Calculated properties

Ag8BiMg16Ga7Te32 in I-42m, (110) surface | DFT-r2SCAN | surface energy σ: 0.30 J m-2
Nb2MoO6 in P-31m | r²SCAN+rVV10 | magnetization M: 0.00 μB per atom